Simulation summary

RPBE//rev-vdW-DF2 gives the reaction Ru(cod)(CO)3* → Ru(cyclo[CCH2CH2CHCHCH2CH2CH])(CO)3* + H* on Ru(0001) precovered with 7.5 CO per nm² (1.59 nm² cell, cod: 1,5-cyclooctadiene) an energy of the transition state relative to the gas-phase reactant of 1.82 eV and an energy of the transition state less that on the clean surface, both relative to the gas of 2.48 eV.
DFT-HSE06 predicts that Rh on the Hf site (Rh(Hf)) in t-HfO₂ (remark: this charge state isn't settled) has a distance from the Rh atom to its nearest neighbour, O (charge 0) of 1.93 Å, a displacement of the Rh atom from the lattice site (charge 0) of 0.33 Å, a distance from the Rh atom to its nearest neighbour, O (charge -1) of 1.99 Å, a displacement of the Rh atom from the lattice site (charge -1) of 0.34 Å, a distance from the Rh atom to its nearest neighbour, O (charge -2) of 2.20 Å and a displacement of the Rh atom from the lattice site (charge -2) of 0.02 Å.
r2SCAN on HSE06 geometries predicts that the C-Ca pair (C(O)–Ca(Zr)) in m-ZrO₂ (charge -1, spin 1/2, on the O site with 3 Zr at a mean 2.09 Å, about C1 symmetry, nucleus: Zr with 6 O at 2.05 to 2.31 Å and 1 C at 2.25 Å, 2.25 Å from the atom with the most spin) (remark: the isotropic part lacks core polarization; in a test radical the isotropic part was over 25% off the all-electron value) has an axial ⁹¹Zr hyperfine coupling b (A∥ = a + 2b) of -1.53 MHz.
r2SCAN+rVV10 gives the band of the torsion of OH bonded to Si (one mode per cell) at the reacting site after the step O-Ru(C5H5)* + H2O → O-Ru(OH)* + CpH (earlier: RuCp2 binds at O-H and loses Cp as CpH) on α-cristobalite SiO2(101) with 4.9 single silanols per nm² (1.6 nm² cell) (remark: such values missed their lab check in r2SCAN+rVV10; the product may have lower forms) a harmonic wavenumber of 787 cm-1 and a harmonic wavenumber with D in place of H of 560 cm-1.
rev-vdW-DF2 gives the reaction SiH4* + F* → SiH3* + HF* on Si-terminated Mo3Si(110) precovered with 17.7 F per nm² (1.35 nm² cell) (remark: not checked against measurements; the surface itself rearranges; it may split as it lands; the layer rearranges into a higher form than its reference, and a lower one may exist) a reaction energy (each species adsorbed separately) of 1.35 eV.
rev-vdW-DF2//r2SCAN+rVV10 predicts that WCl₅ on an initially clean (101̄0) surface of AlN (adsorbed as the whole molecule, 1.08 per square nanometre) (remark: not checked against measurements; at best metastable, as a reacted form is lower in r2SCAN+rVV10) has an adsorption energy (negative if bound) of -5.28 eV.
r2SCAN+rVV10 predicts that the etch step *GaF + *NH + HF(g) + H2O(g) → *GaF-F + *NH-H + H2O(g) (HF splitting its H-F bond over GaF and NH, with H2O as the proton's relay) on GaN(101̄0) surface passivated with one fluorine atom on every top-layer gallium and one hydrogen atom on every top-layer nitrogen (0.99 nm² slab model) (remark: the saddle covers only a later part of the step) has a zero-point correction to the activation barrier (from the adsorbed state) of -0.09 eV and a zero-point correction to the transition-state energy (relative to the separated reactants) of 0.09 eV.
TASK on r2SCAN+rVV10 geometries predicts that vanadium-doped 2H-WS₂ (P63/mmc) at a doping level of 5.7×10²⁰ atoms/cm³ (3.12% W-site substitution) (bulk layered material, ordered neutral dopants, lattice constants fixed at pristine r2SCAN+rVV10 values, SOC neglected) (remark: not checked against measurements) has a band velocity relative to the undoped band's (corrected for the array's band folding, at the Fermi surface) of 0.98, a spectral weight kept by the unfolded band (at the Fermi surface) of 82 %, a share of the band on V (at the Fermi surface) of 12 % and a share of the band on the replaced atom before doping (at the Fermi surface) of 2.1 %.